{"compound": "Cs3Bi2Br9", "space_group": "P-3m1", "method": "r2SCAN+rVV10", "mean atoms-in-molecules (AIM) basin volume for Cs [Å^3]": 40.9, "mean atoms-in-molecules (AIM) basin volume for Bi [Å^3]": 21.5, "mean atoms-in-molecules (AIM) basin volume for Br [Å^3]": 40.3}
{"compound": "PuSBr", "space_group": "Pmmn", "method": "r2SCAN+rVV10", "mean atoms-in-molecules (AIM) basin volume for Pu [Å^3]": 21.2, "mean atoms-in-molecules (AIM) basin volume for S [Å^3]": 30.7, "mean atoms-in-molecules (AIM) basin volume for Br [Å^3]": 37.8}
{"compound": "Ba₃SbO", "space_group": "Cmcm", "method": "r2SCAN+rVV10", "mean atoms-in-molecules (AIM) basin volume for Ba [Å^3]": 36.8, "mean atoms-in-molecules (AIM) basin volume for Sb [Å^3]": 57.9, "mean atoms-in-molecules (AIM) basin volume for O [Å^3]": 18.3}
{"compound": "RbInS2", "space_group": "I4/mcm", "method": "r2SCAN+rVV10", "mean atoms-in-molecules (AIM) basin volume for Rb [Å^3]": 24.7, "mean atoms-in-molecules (AIM) basin volume for In [Å^3]": 18.6, "mean atoms-in-molecules (AIM) basin volume for S [Å^3]": 31.9}
{"compound": "Pb7V4O8F18", "space_group": "P21/c", "method": "r2SCAN", "mean atoms-in-molecules (AIM) basin volume for Pb [Å^3]": 20.2, "mean atoms-in-molecules (AIM) basin volume for V [Å^3]": 6.4, "mean atoms-in-molecules (AIM) basin volume for O [Å^3]": 14.0, "mean atoms-in-molecules (AIM) basin volume for F [Å^3]": 13.0}
{"compound": "FeTaTe₂", "space_group": "P2₁/c", "method": "r2SCAN+rVV10", "mean atoms-in-molecules (AIM) basin volume for Fe [Å^3]": 12.4, "mean atoms-in-molecules (AIM) basin volume for Ta [Å^3]": 15.4, "mean atoms-in-molecules (AIM) basin volume for Te [Å^3]": 33.1}
{"compound": "BaAg₂RuBr₈", "space_group": "P1̄", "method": "r2SCAN+rVV10", "mean atoms-in-molecules (AIM) basin volume for Ag [Å^3]": 20.4, "mean atoms-in-molecules (AIM) basin volume for Ba [Å^3]": 27.5, "mean atoms-in-molecules (AIM) basin volume for Ru [Å^3]": 14.1, "mean atoms-in-molecules (AIM) basin volume for Br [Å^3]": 32.5}
{"compound": "C₂₂H₄₂", "space_group": "P1̄", "method": "r2SCAN+rVV10", "mean atoms-in-molecules (AIM) basin volume for C [Å^3]": 8.8, "mean atoms-in-molecules (AIM) basin volume for H [Å^3]": 6.6}
{"compound": "Sc₂Co₂Ga", "space_group": "Immm", "method": "r2SCAN", "mean atoms-in-molecules (AIM) basin volume for Sc [Å^3]": 11.3, "mean atoms-in-molecules (AIM) basin volume for Co [Å^3]": 18.5, "mean atoms-in-molecules (AIM) basin volume for Ga [Å^3]": 18.9}
{"compound": "TbPdAs", "space_group": "Pnma", "method": "r2SCAN", "mean atoms-in-molecules (AIM) basin volume for Tb [Å^3]": 16.4, "mean atoms-in-molecules (AIM) basin volume for Pd [Å^3]": 19.5, "mean atoms-in-molecules (AIM) basin volume for As [Å^3]": 22.0}
{"compound": "CrO(PO₄)", "space_group": "P1̄", "method": "r2SCAN+U", "mean atoms-in-molecules (AIM) basin volume for Cr [Å^3]": 6.8, "mean atoms-in-molecules (AIM) basin volume for P [Å^3]": 2.7, "mean atoms-in-molecules (AIM) basin volume for O [Å^3]": 14.6}
{"compound": "SrMgGe₂O₆", "space_group": "C2/c", "method": "r2SCAN", "mean atoms-in-molecules (AIM) basin volume for Sr [Å^3]": 16.1, "mean atoms-in-molecules (AIM) basin volume for Mg [Å^3]": 4.7, "mean atoms-in-molecules (AIM) basin volume for Ge [Å^3]": 7.8, "mean atoms-in-molecules (AIM) basin volume for O [Å^3]": 14.8}